Formula, Symmetry, System, Theory, Remark, Total magnetic moment per atom [μ_B/atom]
orthorhombic PtCoRhTa, Pmmm, uniaxially strained by -1% along [001], PBEsol+SOC, -, 0.17
Co2PtPd, P4/mmm, -, AM05, -, 1.10
Fe5Ir, Cmmm, at 5 GPa, r2SCAN-L, -, 2.23
Mn5Pt, Cmmm, +3.38% shear strain between [001] and [100], HSE06, -, 0.00
double perovskite CoFeLa2O6, R-3, uniaxially strained by -2.25% along [0001], BLYP, -, 0.50
trigonal CoYKCl6, P312, -, LDA, -, 0.33
TaRuPt4, F-43m, -, HISS, -, 0.24
C14H24CoN2O15P4, C2/c, -, SCAN0, "doubtful: the run may have ended in a false, metastable or unconverged electronic or spin state", 0.02